Computed values

compound  symmetry  case  theory  remark  phonon-limited resistivity at 300 K [μΩ cm]  experiment
HfTa2W3  P-3m1  on the lattice of TiTa2W3  r2SCAN  -  16.1  -
AgZn2Al  Pmmn  -  PBEsol  -  8.0  -
W3MoAl2C2  P3m1  -  r2SCAN  -  27.7  -
Au2AgZn4  R-3m  on the lattice of Au2CuZn4  PBEsol  -  7.3  -
Ta4AlGe  I422  -  r2SCAN  -  53.3  -
WMo4C5  P-6m2  -  PBEsol  -  8.4  -
Ti2VSi2  P4/mbm  -  PBEsol  -  23.6  -
ZrIr2Li  P4/mmm  -  PBEsol  -  18.0  -
Zr3CdC  Pm-3m  -  r2SCAN  -  33.2  -
Hf3TiC2N2  Pmm2  on the lattice of Hf3ZrC2N2  PBEsol  -  16.3  -
Ta2SiB  P6_3/mmc  -  PBEsol  -  15.5  -
Ti4CN2  I4/mmm  -  PBEsol  -  33.3  -
TaRu4Al3  P4/mmm  -  PBEsol  -  11.5  -
VTa3  P4/mmm  -  r2SCAN  -  19.9  -
SrCu2Ge2  I4/mmm  -  r2SCAN  -  11.1  -
Ti3AlN2  P63/mmc  on the lattice of Ti3GaN2  r2SCAN  -  54.5  -
HfCu2Al  Fm-3m  on the lattice of TiCu2Al  PBEsol  -  11.3  -
SrAu2PdGe  Imm2  -  PBEsol  -  21.0  -
SrTaN2  R-3m  on the lattice of CaTaN2  PBEsol  -  21.9  -
MgZrPdCu  F-43m  -  r2SCAN  -  33.4  -
Rh2In3  P-3m1  -  PBEsol  -  14.9  -
TaW2ReP4  C2  -  r2SCAN  -  22.0  -
MgTa2C  R3m  -  PBEsol  -  42.4  -
Mg3Ir2RhSn3  P-62m  on the lattice of Mg3Ir2RhGa3  PBEsol  -  12.8  -
Nb2Pd  I4/mcm  -  PBEsol  doubtful  97.7  -
W3Ti  Fm-3m  -  PBEsol  -  6.8  -
fcc calcium  Fm-3m  +1.5% uniaxial strain along [111]  r2SCAN  -  5.9  unstrained Ca (Fm-3m): resistivity = 3.42 μΩ cm (298 K)
YAgCuIn  F-43m  on the lattice of ScAgCuIn  PBEsol  -  13.7  -
AuB3  P-6m2  on the lattice of IrB3  r2SCAN  -  9.2  -
CaAu2GaGe  I4mm  on the lattice of CaRh2GaGe  PBEsol  -  19.9  -
rutile-type iridium oxide  -  +3% uniaxial strain along [001], other dimensions held  PBEsol  -  8.6  unstrained IrO2 (rutile, P42/mnm): resistivity = 49 μΩ cm (300 K)
LaPtNi  Imma  -  r2SCAN  -  30.0  -